DFT results

crystal  symmetry  system  functional  remark  result
Sc4SbAsS2  R-3m  1 + 1 superlattice  optB88-vdW  doubtful: it includes the strain energy of another functional's geometry  ΔH_f -1.65 eV/atom
Ta2LuYN4  P-6m2  2 + 2 superlattice  r2SCAN+rVV10  -  average DOS within approximately ±0.4 eV of the Fermi level 0.031 states/eV per atom
Sr2AlInBi4  Pmma  2 + 2 superlattice  HSE  doubtful: the k-mesh, or the interpolation on it, may be too coarse  average DOS within approximately ±0.4 eV of the Fermi level 0.387 states/eV per atom
InAlRh2  Fm-3m  1 + 1 superlattice  r²SCAN  -  average DOS within approximately ±0.4 eV of the Fermi level 0.435 states/eV per atom
Sc3C  R-3m  -  PET-OMat-S (machine-learned potential)  -  G_VRH 30.32 GPa; E_Hill 78.72 GPa; C11 151.9 GPa; C12 47.36 GPa; C13 18.73 GPa; C33 120.5 GPa
ZnCdCa2S4  Pmm2  -  PET-MAD-S 1.6+D3(BJ) (machine-learned potential)  -  cell volume per atom 26.0 A^3/atom
HfMn4Zn  F-43m  -  PBEsol+SOC  -  average DOS within approximately ±0.4 eV of the Fermi level 1.245 states/eV per atom
GaAlV6  Pm-3  1 + 1 superlattice  HSE  doubtful: it includes the strain energy of another functional's geometry  ΔH_f -0.24 eV/atom